DFT results

At the r2SCAN shifted to the HSE06 gap level, Y6MnSn2S14 [No. 143] shows an ordinary index no at 589 nm (E ⊥ c) of 2.66 and a real part of the refractive index for E ∥ c at 589 nm of 2.76. At the r2SCAN+rVV10 shifted to the HSE06 gap level, LiCdCl3 [No. 11] shows a n(589 nm) at 21° from the a axis of 1.80, a refractive index n along [010] at λ = 589 nm of 1.83 and an index of refraction at 589 nm for light polarized 29° from the c-axis of 1.83. At the r2SCAN+rVV10 shifted to the HSE06 gap level, C12H9I2N3Pb [No. 9] shows a n(589 nm) at 3° from the a axis of 2.04, a refractive index n along [010] at λ = 589 nm of 2.25 and a refractive index n for 589 nm light polarised almost normal to the a–b plane of 2.56. At the r2SCAN+rVV10 shifted to the HSE06 gap level, CsAuNpTe3 [Cmcm] shows a refractive index at 589 nm for light polarized along a of 3.35, a refractive index n along [010] at λ = 589 nm of 2.74 and a real part of the refractive index for E ∥ c at 589 nm of 3.07. According to r2SCAN+rVV10 shifted to the HSE06 gap, Rb3Tl3MgCl8 [No. 166] has an ordinary index no at 589 nm (E ⊥ c) of 1.75 and a real part of the refractive index for E ∥ c at 589 nm of 1.78. At the r2SCAN shifted to the HSE06 gap level, YNpGe2O8 [I-4m2] shows an ordinary index no at 589 nm (E ⊥ c) of 2.09 and a real part of the refractive index for E ∥ c at 589 nm of 2.14. At the r2SCAN+U+rVV10 shifted to the HSE06 gap level, arupite (Ni3(PO4)2·8H2O) shows a n(589 nm) at 16° from the a axis of 1.63, a refractive index n along [010] at λ = 589 nm of 1.64 and an index of refraction at 589 nm for light polarized 30° from the c-axis of 1.66. Experiment gives Ni3(PO4)2·8H2O (C2/m) a refractive index of 1.68 (arupite, at 589 nm, greatest principal value). According to r2SCAN shifted to the HSE06 gap, BaPdP2O7 [No. 62] has a refractive index at 589 nm for light polarized along a of 1.80, a refractive index n along [010] at λ = 589 nm of 1.74 and a real part of the refractive index for E ∥ c at 589 nm of 1.82. At the r2SCAN shifted to the HSE06 gap level, Sr2AgCuSe2F2 [No. 115] shows an ordinary index no at 589 nm (E ⊥ c) of 2.52 and a real part of the refractive index for E ∥ c at 589 nm of 2.36. According to r2SCAN+rVV10 shifted to the HSE06 gap, Ti4OS8Cl6 [No. 15] has a refractive index n along [010] at λ = 589 nm of 2.36, a n(589 nm) at 14° from the a axis of 2.37 and an index of refraction at 589 nm for light polarized 32° from the c-axis of 2.40. At the r2SCAN shifted to the HSE06 gap level, Bi3InO7 [No. 20] shows a refractive index at 589 nm for light polarized along a of 1.49, a refractive index n along [010] at λ = 589 nm of 2.58 and a real part of the refractive index for E ∥ c at 589 nm of 2.27. According to r2SCAN+rVV10 shifted to the HSE06 gap, Ag4SeS [No. 109] has an ordinary index no at 589 nm (E ⊥ c) of 3.25 and a real part of the refractive index for E ∥ c at 589 nm of 3.07. At the r2SCAN shifted to the HSE06 gap + SOC level, BaSr2PbBr8 [No. 47] shows a refractive index at 589 nm for light polarized along a of 2.01, a refractive index n along [010] at λ = 589 nm of 2.02 and a real part of the refractive index for E ∥ c at 589 nm of 2.01. At the r2SCAN+rVV10 shifted to the HSE06 gap level, NpF5 (neptunium(V) fluoride) [No. 87] shows an ordinary index no at 589 nm (E ⊥ c) of 1.69 and a real part of the refractive index for E ∥ c at 589 nm of 1.55. At the r2SCAN shifted to the HSE06 gap level, La2Cu2O5 [No. 84] shows an ordinary index no at 589 nm (E ⊥ c) of 2.19 and a real part of the refractive index for E ∥ c at 589 nm of 2.48. According to r2SCAN+U shifted to the HSE06 gap, NaNiRuF6 [No. 12] has a refractive index at 589 nm for light polarized along a of 1.50, an index of refraction at 589 nm for light polarized perpendicular to the ab-plane of 1.53 and a refractive index n along [010] at λ = 589 nm of 1.56.